Simulation summary

With HSE06 hybrid DFT, we obtain for cubic MgUBa$_{2}$S$_{6}$ in Fm$\bar{3}$m an electron effective mass m* of 1.18 m₀.
In the lab, unstrained CaGe4O9 (hexagonal) shows a density of 4.61 g/cm³. Calculations on CaGe4O9 in C2 (-0.5% biaxial strain in the (010) plane) with r2SCAN meta-GGA yield a unit-cell parameter a of 7.182 Å, a b-axis lattice constant of 11.18 Å, a unit-cell edge length c of 4.703 Å, a crystal density of 4.650 g cm⁻³, a mean distance to the closest neighbouring atom of 1.806 Å and a shortest bond length from O to its first coordination sphere of 1.742 Å.